Calculated properties

We ran r2SCAN+U+rVV10 on NaTl3V2Cl9 (sodium thallium vanadium chloride) [C2/m, no. 12] and found that its calculated bandgap energy is 0.00 eV. When intermetallic Ba2Pd2In [C2/c, no. 15] is calculated with r²SCAN, the bare plasma frequency ωpl is 2.00 eV, the root-mean-square Fermi velocity is 3.89 ×10⁵ m/s, the ρ0 × λ is 52.7 ×10⁻¹⁶ Ω m², the min. plasma freq. is 1.37 eV, the largest principal value of ωp is 2.64 eV and the figure of merit ρλ along the optimal transport axis is 32.7 ×10⁻¹⁶ Ω m². When UBr2F [R3m, no. 160] is calculated with r2SCAN+rVV10 shifted to the HSE06 gap, the calculated absorption threshold measured from the band-gap energy is 0.29 eV, the direct-transition absorption onset at α = 10 × 10⁴ cm⁻¹ is 2.92 eV, the direct optical absorption coefficient α at λ = 589 nm is 0.00 per μm and the ideal solar cell efficiency for a 0.5 μm thick absorber with direct absorption only is 10.0 %. We ran r²SCAN on Fe6AlSi (iron aluminum silicide) [P4/mmm, no. 123] and found that its interband imaginary permittivity ε″ at 3 eV is 14 and its interband imaginary permittivity ε″ at 5 eV is 6.3.